Calculations on Sc₈Zr₃S₁₃ in P1̄ with hybrid DFT (HSE06) yield a calculated band gap of 0.00 eV. Calculations on the (202̄5) facet of Zr₂Nb₄Fe₇ in R3̄m with DFT (r2SCAN) yield a surface energy of 2.49 J/m2. Calculations on CaCo₄N₄ in I4/m with DFT (r2SCAN) yield a volume of 9.9 Å³/atom. With DFT (r2SCAN), we obtain for the (101̄4) facet of Al₄TiO₈ in R3̄m (remark: perhaps lowered by a distortion) a surface energy of 0.85 J/m2. With optB86b-vdW, we obtain for As2TeSeS in Cc a density of 4.49 g/cm³ and an energy above competing phases of 85 meV/atom. With G0W0 from r²SCAN, before the exciton, we obtain for Mg2BeSi3N6 in P1 a calculated band gap by G0W0, before the exciton of 6.67 eV. With hybrid DFT (HSE06), we obtain for LiCuPO₄ in P2₁/c a net magnetic moment of 0.00 μB/atom. Calculations on Sb(SO4)F3 in P212121 with hybrid DFT (HSE06) yield a calculated band gap of 5.03 eV. Calculations on Pt₂F₇ in C2/c with r²SCAN+rVV10 yield a net magnetic moment of 0.00 μB/atom. With DFT (r2SCAN), we obtain for the (103) facet of LaCrCoSi₂ in P4/nmm a surface energy of 1.36 J/m2. With r²SCAN+rVV10, we obtain for HfSbPS6 in P-1 a density of 4.03 g/cm³, an energy above competing phases of 60 meV/atom and a cohesive energy of 4.25 eV/atom. Calculations on Au5BO4 in P1 with DFT (r2SCAN) yield a formation energy of -0.52 eV/atom.